Tl3Sm3HfS8 in R-3m was studied in DFT-HSE06 (remark: 4f levels left out), where its calculated minimum direct band gap equals 1.67 eV, its calculated E$_{gap}$ with SO coupling equals 1.64 eV and its calculated spin-orbit-corrected direct band-gap energy equals 1.64 eV.
Cs1 F6 K1 Si1 in P312 was studied in DFT-HSE06, where its calculated minimum direct band gap equals 8.43 eV and its calculated E$_{gap}$ with SO coupling equals 8.43 eV.
Al2 O9 P2 Rb2 in P$\bar{1}$ was studied in DFT-HSE06, where its calculated minimum direct band gap equals 6.90 eV and its calculated E$_{gap}$ with SO coupling equals 6.72 eV.
SrCuScS3 in P21/m was studied in DFT-r2SCAN, where its calculated minimum direct band gap equals 0.75 eV.
Within DFT-HSE06, BaNbF6 in #166 is found to have a calculated minimum direct band gap of 2.33 eV.
Within DFT-HSE06, Cu1 In2 P1 Se2 in I$\bar{4}$m2 is found to have a calculated minimum direct band gap of 0.82 eV, a calculated E$_{gap}$ with SO coupling of 0.76 eV and a calculated spin-orbit-corrected direct band-gap energy of 0.76 eV.
Li$_{2}$CrOsO$_{6}$ (lithium chromium osmium oxide) in P2$_{1}$/c was studied in DFT-HSE06, where its calculated minimum direct band gap equals 0.97 eV.
Cs$_{2}$Au$_{2}$TiTe$_{4}$ (cesium gold titanium telluride) in C222 was studied in DFT-HSE06, where its calculated minimum direct band gap equals 1.89 eV, its calculated E$_{gap}$ with SO coupling equals 1.31 eV and its calculated spin-orbit-corrected direct band-gap energy equals 1.88 eV.
Li$_{3}$CrV$_{2}$Se$_{6}$ (lithium chromium vanadium selenide) in C2/m was studied in DFT-HSE06, where its calculated minimum direct band gap equals 0.82 eV.
Within DFT-r2SCAN, Ge2 Hf1 O9 Sr3 in P$\bar{3}$m1 is found to have a calculated minimum direct band gap of 3.39 eV and a calculated E$_{gap}$ with SO coupling of 3.21 eV.
CsHgTaCl6 in P312 was studied in DFT-HSE06, where its calculated minimum direct band gap equals 2.24 eV, its calculated E$_{gap}$ with SO coupling equals 2.10 eV and its calculated spin-orbit-corrected direct band-gap energy equals 2.14 eV.
Within DFT-HSE06, Cs$_{2}$MgCdBr$_{6}$ (cesium magnesium cadmium bromide) in R$\bar{3}$m is found to have a calculated minimum direct band gap of 3.66 eV and a calculated E$_{gap}$ with SO coupling of 3.59 eV.